DFT results

When the (10-10) facet of FePt<sub>5</sub> (P-62m, No. 189) (16.5 Å thick film) is calculated with r2SCAN, the specific surface energy is 2.1 J/m2.

When the (100) facet of BaSr<sub>2</sub>O<sub>3</sub> (Immm, No. 71) (5.5 Å thick film) is calculated with r2SCAN, the specific surface energy is 1.3 J/m2.

We ran r2SCAN on the (0001) facet of Co<sub>2</sub>Si<sub>3</sub> (P-3m1, No. 164) (9.3 Å thick film) (remark: doubtful: a missing or small moment may come from starting with too little spin, or none) and found that its specific surface energy is 1.7 J/m2.

We ran OFR2 on the (11-20) facet of V<sub>2</sub>Ru (P-3m1, No. 164) (8.4 Å thick film) (remark: doubtful: it includes the strain energy of another functional's geometry) and found that its specific surface energy is 3.0 J/m2.

We ran HSE06 on the (111) facet of L12 TiIr<sub>3</sub> (Pm-3m, No. 221) (6.6 Å thick film) (remark: doubtful: it includes the strain energy of another functional's geometry) and found that its specific surface energy is 2.9 J/m2.

We ran r2SCAN on the (101) facet of MgGa<sub>2</sub>Te<sub>4</sub> (I-42m, No. 121) (21.4 Å thick film) and found that its specific surface energy is 0.3 J/m2.

We ran optB88-vdW on the (010) facet of AuZn<sub>5</sub> (P2<sub>1</sub>/m, No. 11) (12.0 Å thick film) (remark: doubtful: it includes the strain energy of another functional's geometry) and found that its specific surface energy is 1.5 J/m2.

We ran PBEsol on the (100) facet of Zr<sub>2</sub>RuGe<sub>2</sub> (P4/mbm, No. 127) (16.1 Å thick film) and found that its specific surface energy is 2.1 J/m2.

We ran LDA on the (10-10) facet of CaMgPt<sub>2</sub>Al<sub>2</sub> (P-3m1, No. 164) (7.6 Å thick film) (remark: doubtful: it includes the strain energy of another functional's geometry) and found that its specific surface energy is 1.8 J/m2.

When the (010) facet of TiSi<sub>2</sub>C<sub>3</sub> (Imm2, No. 44) (9.6 Å thick film) is calculated with PET-OMat-S+D3(BJ) (machine-learned potential), the specific surface energy is 2.6 J/m2.

We ran PBEsol on the (0001) facet of SrCaSn<sub>6</sub> (R-3m, No. 166) (10.9 Å thick film) and found that its specific surface energy is 0.5 J/m2.

We ran MEAM (force field) on the (100) facet of Cr<sub>5</sub>Co (Cmmm, No. 65) (4.0 Å thick film) and found that its specific surface energy is 1.8 J/m2.

We ran HSE06 on the (001) facet of La<sub>3</sub>Zn<sub>2</sub> (I4/mmm, No. 139) (9.5 Å thick film) (remark: doubtful: it includes the strain energy of another functional's geometry) and found that its specific surface energy is 0.7 J/m2.

We ran LDA on the (010) facet of V<sub>11</sub>Cr (Cmmm, No. 65) (18.8 Å thick film) (remark: doubtful: it includes the strain energy of another functional's geometry) and found that its specific surface energy is 2.8 J/m2.

When the (110) facet of NaCuC<sub>2</sub> (P4/mmm, No. 123) (13.1 Å thick film) is calculated with PBEsol+D3(BJ) (remark: doubtful: it includes the strain energy of another functional's geometry), the specific surface energy is 0.4 J/m2.

When the (100) facet of Ru<sub>3</sub>Co<sub>3</sub>Ni<sub>2</sub>Al<sub>4</sub> (P2/m, No. 10) (18.2 Å thick film) is calculated with PBEsol, the specific surface energy is 2.4 J/m2.

When the (010) facet of Ir<sub>3</sub>B<sub>2</sub> (Fdd2, No. 43) (9.0 Å thick film) is calculated with HSE06 (remark: doubtful: it includes the strain energy of another functional's geometry), the specific surface energy is 2.9 J/m2.

When the (11-20) facet of MnCuGa (P-6m2, No. 187) (8.1 Å thick film) is calculated with BEEF-vdW (remark: doubtful: it includes the strain energy of another functional's geometry), the specific surface energy is 1.3 J/m2.

When the (100) facet of wurtzite-derived Mg<sub>2</sub>SbN<sub>3</sub> (10.3 Å thick film) is calculated with r2SCAN+SOC (remark: doubtful: it includes the strain energy of another functional's geometry), the specific surface energy is 1.4 J/m2.

When the (100) surface of Hf2Ti2BiSb (I4mm) (7.9 Å film) is calculated with r2SCAN, the specific surface energy is 1.6 J/m2.

When the (11-20) surface of Mg2YCu2Ge2 (R-3m) (4.2 Å film) is calculated with r2SCAN, the specific surface energy is 1.0 J/m2.

When the (101) facet of AuGaSe<sub>2</sub> (I-42m, No. 121) (5.1 Å thick film) is calculated with WC (remark: doubtful: it includes the strain energy of another functional's geometry), the specific surface energy is 0.3 J/m2.

When the (10-10) facet of Zr<sub>6</sub>GeSb<sub>2</sub> (P-62m, No. 189) (19.5 Å thick film) is calculated with BEEF-vdW (remark: doubtful: it includes the strain energy of another functional's geometry), the specific surface energy is 1.5 J/m2.

When the (10-10) surface of CoPt5 (P-62m) (4.1 Å film) is calculated with HISS (remark: doubtful: it includes the strain energy of another functional's geometry), the specific surface energy is 1.7 J/m2.